Calculated properties

ScZrRuCo (#216); PBEsol; lowest zone-center optical phonon frequency (negative if imaginary): 176.1 cm⁻¹
ordered W0.75Mo0.25Mn2 (#156), neutral antisite W on the Mn sublattice (site 1 of 4), cell size N_atoms = 36; r²SCAN+rVV10; density of states N(E) averaged over approximately EF ± 0.4 eV: 1.187 states/eV per atom
SrCuTaS4 (P21/m), Pd substituting for Cu, 1 in 4; PBEsol; M_tot per cell: 1 Bohr magnetons; maximum local spin moment: 0.372 Bohr magnetons
Mo2Al (P-3m1); PET-MAD-S 1.6 (machine-learned potential); atomic volume: 15.3 Å³/atom
IrCu2Al9 (#123), neutral Cu-site vacancy, cell size N_atoms = 48; optB88-vdW; density of states N(E) averaged over approximately EF ± 0.4 eV: 0.326 states/eV per atom
LaSnO (#129); LDA (remark: doubtful: it includes the strain energy of another functional's geometry); heat of formation: -2.30 eV/atom
SrMgCu2 (#194); HISS; density of states N(E) averaged over approximately EF ± 0.4 eV: 0.389 states/eV per atom
Nb2W2Se7Te (#1), As-on-Se substitution (site 3 of 7), site fraction 1/14; mTASK; density of states N(E) averaged over approximately EF ± 0.4 eV: 0.390 states/eV per atom
CdHg2Zn2Se5 (#119), (100) surface plane, thickness t = 8.3 Å; PBEsol; electron affinity (EA): 4.47 eV
La4PSe3 (#139); HSE06; calculated energy gap: 0.00 eV
NaLiZnO2 (#156); r2SCAN; calculated maximum gap around the Fermi energy: 2.312 eV; calculated occupied-unoccupied gap: 2.312 eV
PdAuSnSb (#156), (11-20) surface plane, thickness t = 4.2 Å; r2SCAN; mean NN distance: 2.651 Å; film thickness t from the outermost nuclear positions: 2.825 Å; minimum distance between any two atoms: 2.620 Å